1. monoclinic molybdenum dioxide (010)/B1 holmium monosulfide (100): r2SCAN+rVV10 ideal work of separation 2.25 J/m², shortest nearest-neighbor distance across the interface 2.11 Å, contact potential difference 3.86 eV
2. monoclinic HZO(001) [ferroelectric hafnia (100)]/orthorhombic Ba₂ZnBi₂(010) heterojunction: r2SCAN+rVV10 with HSE06 band edges valence band offset of HfZrO₄ with respect to Ba₂ZnBi₂ -4.94 eV, conduction band offset of HfZrO₄ with respect to Ba₂ZnBi₂ 0.75 eV
3. bilayer with PtTeSe on top of MoSTe: r2SCAN+rVV10 with HSE06 band edges (remark: unreliable, as it has next to no gap; this method failed a lab check: barrier for holes) valence band offset of MoSTe with respect to PtTeSe 0.670 eV
4. orthorhombic perovskite yttrium scandate (001)/body-centered cubic niobium(110): r2SCAN+rVV10 (remark: this method missed its lab check) bulk static ε_zz of the film material (z along the film normal) 23.9, surface-normal component of the film material's bulk electronic dielectric tensor 4.44